DFT results

| formula | space group | theory | remark | ΔHf [eV/atom] |
|---|---|---|---|---|
| Al2InGaAsSb3 | Amm2 | LDA | - | -0.16 |
| In4Ni4BiSb3 | P-43m | PET-OMat-S (machine-learned potential) | - | -0.11 |
| tetragonal MgLaSn | No. 129 | MACE-MPA-0 (machine-learned potential) | - | -0.59 |
| trigonal PGaSO6 | No. 149 | RPA@r2SCAN | - | -0.92 |
| KHBr2 | R-3m | optPBE-vdW | - | -1.17 |
| Zr2RuCo3 | R-3m | LDA | doubtful: it includes the strain energy of another functional's geometry | -0.40 |
| tetragonal V2WRh | No. 123 | OFR2 | - | -0.21 |
| monoclinic Sr2Lu2Cu2Se3S3 | No. 8 | WC | doubtful: it includes the strain energy of another functional's geometry | -1.70 |
| tetragonal Ca2ZrTiN4 | No. 99 | PBEsol | - | -1.47 |
| rhombohedral Zr2WC2 | No. 160 | r2SCAN | - | -0.66 |
| orthorhombic TiVGe | No. 46 | HSE06 | doubtful: it includes the strain energy of another functional's geometry | -0.42 |
| tetragonal LaPdGe2Si | No. 107 | LDA | - | -0.77 |
| YZr5Al4 | P4/mmm | PET-OMat-S (machine-learned potential) | - | -0.31 |
| MoAg | P21/m | LDA | doubtful: it includes the strain energy of another functional's geometry | 0.39 |
| tetragonal BaCd2AgSi | No. 107 | r2SCAN | - | -0.30 |
| monoclinic Ta2Ru2NiCo3 | No. 12 | HSE06 | - | 0.00 |